DFT (r2SCAN) run on an As dangling bond (backed by one Al, one Ga and one In) near the interface of Al2O3 on As-terminated In0.5Ga0.5As(001), 1.0 Å into the In0.5Ga0.5As from interface 2, the lower As-terminated (001) face of In0.5Ga0.5As against Al2O3, total charge 0, reaction: As-H + HF → As-F + H2 (remark: one path at one site in one model; an end point may not be fully relaxed; more than one step, with one saddle converged; not checked against measurements) finished: energy of the activated complex (ref. charge-neutral passivated site alone and free HF) = 0.86 eV
DFT (r2SCAN) run on a C dangling bond (backed by three C, a C on a Si site of the top layer) near the interface of SiO2 on the polar faces of 4H-SiC (model 4), 0.9 Å into the 4H-SiC from interface 1, the Si face, (0001), of 4H-SiC against SiO2, total charge 0, reaction: C-H + HF → C-F + H2 (remark: one path at one site in one model; an end point may not be fully relaxed; more than one step, with one saddle converged; a lower spin state wasn't relaxed; not checked against measurements) finished: energy of the activated complex (ref. charge-neutral passivated site alone and free HF) = 4.05 eV
DFT (r2SCAN) run on As_2O≡Ga• centre near the interface of Al2O3 on Ga-terminated GaAs(001), 0.8 Å into the GaAs from interface 1, the upper cation-terminated (001) face of GaAs against Al2O3, total charge 0, reaction: Ga-H + HF → Ga-F + H2 (remark: one path at one site in one model; not checked against measurements) finished: energy of the activated complex (ref. charge-neutral passivated site alone and free HF) = 0.79 eV, reaction energy at infinite separation of reactants and products = -1.45 eV
HISS run on near-interface Si dangling bond (back bonds: 2 Si, 1 O) in a HfO2/SiO2/Si(001) stack, 0.5 Å into the Si from interface 4, the lower (001) face of Si against SiO2, total charge 0, reaction: among the atoms of Si-H + HF, a step that breaks Si-H, O-H and Hf-F and forms Si-F, Hf-H and H-H (remark: one path at one site in one model; a more direct path may be much lower; not checked against measurements) finished: energy of the activated complex (ref. charge-neutral passivated site alone and free HF) = 1.36 eV
HISS run on near-interface Si dangling bond with two O and one Si back-bonds at SiO2 on Si(001) (model 2), 0.9 Å into the amorphous SiO2 from interface 1, total charge 0, reaction: Si-H + HF → Si-F + H2 (remark: one path at one site in one model; not checked against measurements) finished: energy of the activated complex (ref. charge-neutral passivated site alone and free HF) = 1.47 eV, E_FS relative to isolated neutral passivated site + HF(g) = -1.31 eV, reaction energy at infinite separation of reactants and products = -1.32 eV
RPBE run on near-interface Si dangling bond (back bonds: 2 N, 1 O) in Si4O5N2 on Si(001), 4.1 Å into the amorphous Si4O5N2 from interface 1, total charge 0, reaction: Si-H + HF → Si-F + H2 (remark: one path at one site in one model; an end point may not be fully relaxed; more than one step, with one saddle converged; not checked against measurements) finished: energy of the activated complex (ref. charge-neutral passivated site alone and free HF) = 1.18 eV
r²SCAN+rVV10 run on SiO2/Si0.75Ge0.25(001) interface with the Si0.75Ge0.25 strained to Si, Si dangling bond (backed by two Si and one Ge, a model of the Pb1 centre) near the interface, 1.0 Å into the Si0.75Ge0.25 from interface 1, total charge 0, reaction: Si-H + HF → Si-F + H2 (remark: one path at one site in one model; not checked against measurements) finished: energy of the activated complex (ref. charge-neutral passivated site alone and free HF) = 1.25 eV, reaction energy at infinite separation of reactants and products = -0.90 eV
hybrid DFT (HSE06) run on near-interface Si dangling bond (back bonds: 2 N, 1 O) in Si2N2O on Si(001), 3.4 Å into the amorphous Si2N2O from interface 2, total charge 0, reaction: Si-H + HF → Si-F + H2 (remark: one path at one site in one model; not checked against measurements) finished: energy of the activated complex (ref. charge-neutral passivated site alone and free HF) = 1.83 eV, E_FS relative to isolated neutral passivated site + HF(g) = -0.41 eV, reaction energy at infinite separation of reactants and products = -0.73 eV
RPBE run on Ga DB backed by three N atoms near the interface of Si3N4 with the polar faces of GaN, 0.6 Å into the GaN from interface 1, the Ga face, (0001), of GaN against Si3N4, total charge 0, reaction: Ga-H + HF → Ga-F + H2 (remark: one path at one site in one model; a doubtful saddle; no saddle lies above both ends; not checked against measurements) finished: energy of the activated complex (ref. charge-neutral passivated site alone and free HF) = 2.32 eV
RPBE run on Ga DB backed by three N atoms near the interface of SiO2 with the polar faces of GaN, 0.7 Å into the GaN from interface 1, the Ga face, (0001), of GaN against SiO2, total charge 0, reaction: Ga-H + HF → Ga-F + H2 (remark: one path at one site in one model; the H2 is bound to the site; an end point may not be fully relaxed; more than one step, with one saddle converged; not checked against measurements) finished: energy of the activated complex (ref. charge-neutral passivated site alone and free HF) = 0.61 eV